Calculated properties

- TaNi$_3$Pt$_4$ in I4/mmm: DFT (r2SCAN) Ta 5d orbital occupancy per atom 3.8, centre of gravity of the occupied Ta 5d states with respect to the Fermi energy -4.03 eV, Ni 3d orbital occupancy per atom 8.8, centre of gravity of the occupied Ni 3d states with respect to the Fermi energy -1.81 eV, Pt 5d orbital occupancy per atom 8.9, centre of gravity of the occupied Pt 5d states with respect to the Fermi energy -4.04 eV